Computed values

Compound, Symmetry, Functional, Result
BaAlBO₃F₂, P6̄2c, r2SCAN meta-GGA, electron effective mass m* 0.46 m_0
HfWCTi, R3m, MACE-MPA-0 (machine-learned potential), volume 15.1 Å^3/atom